r2SCAN+rVV10 predicts that the etch step (*Si)SiCl3 + HCl(g) → *SiH + SiCl4(g) (HCl breaking the last Si-Si back bond; once the site has reacted with 2 HCl) on (2×1) Si(100) with Cl on every dimer atom, one each (simulation cell with a 1.18 nm² cross-section parallel to the surface) (remark: includes the strain of a crowded layer; other bonds change too) has a zero-point vibrational energy correction to the barrier from the adsorbed state of -0.06 eV, a ZPE correction to the transition-state energy (vs. separated reactants) of -0.04 eV and a ZPVE correction to ΔE_rxn (separated products relative to separated reactants) of 0.05 eV. r2SCAN+rVV10 gives the etch step (*O)3Si(SH) + HCl(g) → (*O)2SiCl(SH) + *OH (HCl breaking the Si-O back bond) on α-cristobalite SiO2(101) with 4.9 single silanols per nm² (1.63 nm² cell) a ZPE(TS) − ZPE(adsorbed reactant) of 0.07 eV, a zero-point energy correction to the TS energy with respect to the isolated reactants of 0.13 eV, a change in zero-point energy upon adsorption, before reaction of 0.06 eV and a ZPE(product) − ZPE(separated reactants) of 0.12 eV.